DFT results

MoW3 (space group P4/mmm) | DFT-HSE06 | formation energy: 0.00 eV/atom
Cu2CdSnTe3S (space group Cm) | DFT-r2SCAN | density: 5.781 g/cm³ | mean distance to the nearest neighbour: 2.470 Å | lattice constant a: 8.593 Å | lattice constant b: 8.616 Å | lattice constant c: 7.340 Å | β of the conventional cell: 125.2 °